Ca₄Rh₂NiPdZn₂ [Cm]
functional: DFT (r2SCAN)
ΔHf: -0.49 eV per atom

Ta₆Cr₂MoCo₃ intermetallic [Immm]
functional: DFT (PBEsol)
ΔHf: -0.11 eV per atom

HfNb₃CN₃ [Amm2]
functional: hybrid DFT (HSE06)
remark: doubtful: it includes the strain energy of another functional's geometry
ΔHf: -1.18 eV per atom

Ba₂TlIO₆ [R-3]
functional: MS-PBEl
ΔHf: -1.55 eV per atom